compound & system & functional & remark & energy change on reactive adsorption of the gas-phase molecule (negative if exothermic) [eV] \\
\hline
chlorotrimethylsilane molecule adsorbed on the clean (100) face of TiC & coverage 0.82 per nm², reacted: split into SiC3H9 (on C) and Cl (on Ti), 1 Si-Cl bond opened & r²SCAN+rVV10 & this method missed its lab check; other products may be lower & -1.29 \\
MoCl5-adsorbed hydroxylated bixbyite Y2O3 (111) surface, 3.1 bridging OH groups/nm² & coverage 0.52 per nm², reacted: split into MoOCl4 (with O from the surface, on Y) and Cl (on Y), 1 Mo-Cl bond opened & r²SCAN+rVV10 & not checked against measurements; other products may be lower & -4.49 \\
Cl2 adsorbed on hydroxylated wurtzite ZnO(0001), with 5.6 bridging OH per nm² & coverage 0.92 per nm², reacted: split into Cl (on Zn) and Cl (on O and Zn), 1 Cl-Cl bond opened & rev-vdW-DF2//r²SCAN+rVV10 & not checked against measurements; the slab has an unscreened polarization field; other products may be lower & -2.00 \\
Si2H6 adsorbed on Si(100)-(2×1) with one NH2 and one H per dimer, all NH2 on the same side of the row & coverage 0.85 per nm², reacted: split into SiNH5 (with NH2 from the surface, unbound) and SiH3 (on Si), 1 Si-Si bond opened & r²SCAN+rVV10 & not checked against measurements; other products may be lower & -0.62 \\
W(CO)6 on clean GaN(10-10) & coverage 1.01 per nm², reacted: split into WC6O5 (on Ga and N) and O (on Ga), 1 C-O bond opened & ωB97M-V//r²SCAN+rVV10 & not checked against measurements; other products may be lower & -4.32 \\
hexafluorobutadiene adsorbed on bare β-Si3N4(0001) & coverage 0.67 per nm², reacted: split into C2F3 (on N and Si), C2F2 (on N and Si) and F (on Si), 1 C-C and 1 C-F bonds opened & rev-vdW-DF2//r²SCAN+rVV10 & not checked against measurements; the surface is metastable, as it has a lower form; other products may be lower & -7.34 \\
Hf(NMe2)4 adsorbed on fluorinated anatase TiO2(101), with 5.2 terminal F and 5.2 bridging F per nm² & coverage 0.86 per nm², reacted: its Hf on 2 F, rearranged, and in the adsorbate 1 N-N bond formed & r²SCAN+rVV10 & not checked against measurements; electrons probably enter the slab's conduction band, so it's sensitive to the cell and method; other products may be lower & -2.56 \\
CF2 adsorbed on GaAs(100)-(2×2), ending in As dimers with one H each & coverage 0.78 per nm², reacted: its C on 2 As, inserted into a surface bond, and in the surface 1 As-As bond opened & HSE06-D3//r²SCAN+rVV10 & not checked against measurements; other products may be lower & -1.88 \\
SiH3(NMe2) adsorbed on fluorinated rutile SnO2(110), with 4.7 terminal F and 4.7 bridging F per nm² & coverage 0.78 per nm², reacted: its Si on 2 F, rearranged, and in the adsorbate 1 Si-H bond opened and 1 N-H bond formed & RPBE-D3//r²SCAN+rVV10 & not checked against measurements; electrons probably enter the slab's conduction band, so it's sensitive to the cell and method; depends on the slab's thickness; other products may be lower & -3.32 \\
Si(OEt)4 adsorbed on bare monoclinic HfO2(001) & coverage 0.95 per nm², reacted: split into SiC6H15O3 (on Hf and O) and C2H5O (on Hf), 1 Si-O bond opened & rev-vdW-DF2//r²SCAN+rVV10 & not checked against measurements; the surface is metastable, as it has a lower form; other products may be lower & -3.69 \\
SiMe3Cl adsorbed on bare WC(0001), ending in W & coverage 1.14 per nm², reacted: split into SiC3H9 (on W) and Cl (on W), 1 Si-Cl bond opened & r²SCAN+rVV10 & this method missed its lab check; other products may be lower & -2.49 \\
O3 adsorbed on Cu(100) bearing a half-monolayer c(2×2) Cl adlayer in fourfold hollow sites & coverage 0.99 per nm², reacted: split into O2 (unbound) and O (on Cu), 1 O-O bond opened & r²SCAN+rVV10 & not checked against measurements; other products may be lower & -1.50 \\
HfCp(NMe2)3 adsorbed on bare C54-TiSi2(001) & coverage 0.64 per nm², reacted: split into HfC6H18N3 (on Si and Ti) and C5H5 (on Ti), 5 Hf-C bonds opened & rev-vdW-DF2 & not checked against measurements; the thin slab distorts; the surface is metastable, as it has a lower form; other products may be lower & -2.40 \\
SiH2(NHtBu)2 adsorbed on fluorinated bixbyite In2O3(111), with 3.4 bridging F per nm² & coverage 0.56 per nm², reacted: split into SiC8H21N2 (on In and O) and H (on O), 1 Si-H bond opened & RPBE-D3//r²SCAN+rVV10 & not checked against measurements; electrons probably enter the slab's conduction band, so it's sensitive to the cell and method; other products may be lower & -2.42 \\
acetylacetone (enol) adsorbed on hydroxylated α-Al2O3(1-102), with 4.1 terminal OH and 4.1 bridging OH per nm² & coverage 0.82 per nm², reacted: split into C5H7O2 (on Al) and H (on O), 1 O-H bond opened & HSE06-D3//r²SCAN+rVV10 & not checked against measurements; other products may be lower & -1.79 \\
XeF2 adsorbed on bare Al(111) & coverage 0.91 per nm², reacted: split into Xe (unbound) and 2 × F (on Al), 2 Xe-F bonds opened & r²SCAN+rVV10 & this method missed its lab check & -7.21 \\